{"compound": "CH3 substituting for Te in freestanding monolayer 2H-MoTe2", "method": "rev-vdW-DF2", "remark": "the same atoms are lower as another defect; such values missed their lab check", "charge-state transition level (-/2-) referenced to the VBM [eV]": 1.69, "charge-state transition level (-/2-) under the CBM [eV]": -0.58, "(-1/-2) charge transition level relative to the vacuum level [eV]": -3.39}
{"compound": "3R-MoS2", "space_group": "R3m, rhombohedral", "system": "Ir atom occupying a Mo lattice site (Ir_{Mo})", "method": "G0W0@r2SCAN + r2SCAN+rVV10 relaxation energies", "remark": "spin-orbit coupling matters here, and is left out; less sure for a partly filled d or f shell; not converged with the cell's size; not checked against measurements", "charge-state transition level (+/0) referenced to the VBM [eV]": 0.46, "charge-state transition level (0/-) referenced to the VBM [eV]": 0.74}
{"compound": "interstitial Pb impurity in hydrogenated silicon nitride dielectric (amorphous SiN:H, [H] = 20 at.%)", "system": "lowest-energy site per supercell, averaged over supercells", "method": "r²SCAN", "remark": "not checked against measurements; the glass is a bond-switching model; the guest binds to a flaw of the glass in some cells", "charge-state transition level (2+/0) referenced to the VBM [eV]": 1.65}
{"compound": "alpha-quartz SiO2", "space_group": "P3221", "system": "C on O's site next to interstitial Cu, in its lowest form at each charge", "method": "HSE06", "remark": "not checked against measurements", "charge-state transition level (0/-) referenced to the VBM [eV]": 5.27, "pressure derivative of the (0/-1) level position above the valence-band maximum [meV/GPa]": -10, "pressure coefficient of the energy separation from the (0/-1) level up to the CBM [meV/GPa]": 116}
{"compound": "wurtzite BeO", "system": "Pt atom occupying a Be lattice site (Pt_{Be})", "method": "G0W0@r2SCAN + r2SCAN relaxation energies", "remark": "spin-orbit coupling matters here, and is left out; less sure for a partly filled d or f shell; the host's gap may be too narrow; not converged with the cell's size; not checked against measurements", "charge-state transition level (-/2-) referenced to the VBM [eV]": 6.65}
{"compound": "zircon-type HfSiO4", "system": "Ti atom occupying a Hf lattice site (Ti_{Hf}), net spin moment: 0 μB for charge 0, 1 μB for charge -1", "method": "HISS", "remark": "this method missed its lab check", "charge-state transition level (0/-) referenced to the VBM [eV]": 3.91, "charge-state transition level (0/-) under the CBM [eV]": 4.29}
{"compound": "monoclinic HfO2", "space_group": "P2_1/c, monoclinic", "system": "H-vacancy pair (H_{i}–V_{Hf}), net spin moment: 1 μB for charge -2, 0 μB for charge -3", "method": "DD-r2SCAN", "remark": "one charge is never the lowest (negative U)", "charge-state transition level (2-/3-) referenced to the VBM [eV]": 2.08, "charge-state transition level (2-/3-) under the CBM [eV]": 4.50}
{"compound": "GaAl3P4", "space_group": "P-43m", "system": "interstitial Pt, an ordered alloy", "method": "G0W0@r2SCAN + r2SCAN relaxation energies", "remark": "a lower state may be missing; spin-orbit coupling matters here, and is left out; less sure for a partly filled d or f shell; not converged with the cell's size; not checked against measurements", "charge-state transition level (+/0) referenced to the VBM [eV]": 0.57}
{"compound": "rhombohedral LaAlO3", "system": "H-Mg pair (H_{i}–Mg_{Al}), most stable configuration of each charge state", "method": "r²SCAN", "remark": "not checked against measurements", "charge-state transition level (0/2-) referenced to the VBM [eV]": 3.61}
{"compound": "extra Co atom in amorphous sp²-bonded BN", "system": "lowest-energy site per supercell, averaged over supercells", "method": "PBEsol on r2SCAN geometries", "remark": "not checked against measurements; the glass is a bond-switching model; the guest binds to a flaw of the glass in some cells", "charge-state transition level (+/-) referenced to the VBM [eV]": 0.69}
{"compound": "antiferrodistortive SrTiO3", "system": "Ru atom occupying a Ti lattice site (Ru_{Ti}), net spin moment: 2 μB for charge +2, 3 μB for charge +1", "method": "HISS", "remark": "depends on the cell's size; the host itself traps this carrier about as well; may include a distortion of the host itself; this method missed its lab check", "charge-state transition level (2+/+) referenced to the VBM [eV]": 0.43, "charge-state transition level (2+/+) under the CBM [eV]": 3.63}
{"compound": "InAlP2", "space_group": "P-4m2, tetragonal", "system": "Fe atom occupying an Al lattice site (Fe_{Al})", "method": "r2SCAN with HSE06 band edges", "remark": "less sure for a partly filled d or f shell; this method missed its lab check", "charge-state transition level (0/-) referenced to the VBM [eV]": 1.11, "charge-state transition level (0/-) under the CBM [eV]": 1.15}
{"compound": "monoclinic ZrO2", "system": "Mg atom occupying a Zr lattice site (Mg_{Zr}), net spin moment: 2 μB for charge +2, 1 μB for charge +1", "method": "HSE06", "remark": "the same atoms are lower as another defect; the host itself traps this carrier about as well", "charge-state transition level (2+/+) referenced to the VBM [eV]": 0.27, "charge-state transition level (2+/+) under the CBM [eV]": 5.02}
{"compound": "Si2CN4", "space_group": "Aea2, orthorhombic", "system": "Ru atom occupying a C lattice site (Ru_{C})", "method": "DD-RSH-CAM", "remark": "less sure for a partly filled d or f shell; the carriers may be the host's own; a charge may not be stable", "charge-state transition level (2+/+) referenced to the VBM [eV]": 0.60, "charge-state transition level (2+/+) under the CBM [eV]": 6.86, "charge-state transition level (-/2-) referenced to the VBM [eV]": 4.87, "charge-state transition level (-/2-) under the CBM [eV]": 2.59, "charge-state transition level (2-/4-) referenced to the VBM [eV]": 6.51, "charge-state transition level (2-/4-) under the CBM [eV]": 0.94}
{"compound": "MgZnSe2", "space_group": "P-4m2, tetragonal", "system": "Na atom occupying a Zn lattice site (Na_{Zn}), alloy with ordered site occupancies", "method": "r2SCAN+rVV10 with HSE06 band edges + a polaron self-interaction correction", "remark": "the host's gap may be too narrow; this method missed its lab check", "charge-state transition level (0/-) referenced to the VBM [eV]": 0.67, "charge-state transition level (0/-) under the CBM [eV]": 2.27}
{"compound": "AlN", "system": "H-Hf pair (H_{i}–Hf_{Al}), most stable configuration of each charge state", "method": "DD-r2SCAN", "remark": "the pair may not be bound; not checked against measurements", "charge-state transition level (2+/0) referenced to the VBM [eV]": 2.85, "pressure derivative of the (+2/0) level position above the valence-band maximum [meV/GPa]": 3, "pressure coefficient of the energy separation from the (+2/0) level up to the CBM [meV/GPa]": 41}
{"compound": "rhombohedral Bi2Te3", "system": "interstitial Ru atom (Ru_{i})", "method": "DD-RSH-CAM", "remark": "a lower state may be missing; spin-orbit coupling matters here, and is left out; less sure for a partly filled d or f shell; a charge may not be stable; this method missed its lab check", "charge-state transition level (2+/+) referenced to the VBM [eV]": 0.29, "charge-state transition level (2+/+) under the CBM [eV]": 0.41}
{"compound": "MgZn3Se4", "space_group": "P-43m, cubic", "system": "Hf atom occupying a Zn lattice site (Hf_{Zn}), alloy with ordered site occupancies", "method": "DD-RSH-CAM", "remark": "spin-orbit coupling matters here, and is left out; less sure for a partly filled d or f shell", "charge-state transition level (2+/+) referenced to the VBM [eV]": 2.18, "charge-state transition level (2+/+) under the CBM [eV]": 1.19, "charge-state transition level (+/0) referenced to the VBM [eV]": 3.25, "charge-state transition level (+/0) under the CBM [eV]": 0.12}
{"compound": "cassiterite (SnO2)", "system": "Mg atom occupying a Sn lattice site (Mg_{Sn}), net spin moment: 1 μB for charge -1, 0 μB for charge -2", "method": "DD-r2SCAN", "charge-state transition level (-/2-) referenced to the VBM [eV]": 1.88, "charge-state transition level (-/2-) under the CBM [eV]": 2.11}
{"compound": "GaN", "system": "N-Fe pair (N_{i}–Fe_{Ga}), most stable configuration of each charge state", "method": "r²SCAN", "remark": "not checked against measurements", "charge-state transition level (+/0) referenced to the VBM [eV]": 1.02, "pressure derivative of the (+1/0) level position above the valence-band maximum [meV/GPa]": -6, "pressure coefficient of the energy separation from the (+1/0) level up to the CBM [meV/GPa]": 41}
{"compound": "amorphous SiOₓ (x = 1.5) containing one interstitial Ti atom", "system": "lowest-energy site per supercell, averaged over supercells", "method": "DD-PBE0 on r2SCAN geometries", "remark": "not checked against measurements; the glass is a bond-switching model; charge or spin leaves the guest in some cells", "charge-state transition level (2+/+) referenced to the VBM [eV]": 2.52, "charge-state transition level (+/0) referenced to the VBM [eV]": 3.04}
{"compound": "hexagonal CdS", "system": "Rh atom occupying a Cd lattice site (Rh_{Cd})", "method": "HSE06", "remark": "less sure for a partly filled d or f shell; a charge may not be stable", "charge-state transition level (2+/+) referenced to the VBM [eV]": 0.04, "charge-state transition level (2+/+) under the CBM [eV]": 2.19}
{"compound": "H-free amorphous silicon oxycarbide (9% C) with one extra Y atom", "system": "lowest-energy site per supercell, averaged over supercells", "method": "r2SCAN+rVV10 on r2SCAN geometries", "remark": "not checked against measurements; the glass is a bond-switching model", "charge-state transition level (+/0) referenced to the VBM [eV]": 3.64}
{"compound": "F-on-S substitutional defect in suspended monolayer 2H-WS2 subjected to 4% equibiaxial tension", "method": "dielectric-dependent range-separated hybrid r2SCAN", "remark": "such values missed their lab check", "charge-state transition level (+/0) referenced to the VBM [eV]": 0.79, "charge-state transition level (+/0) under the CBM [eV]": 1.12, "(+1/0) charge transition level relative to the vacuum level [eV]": -5.38}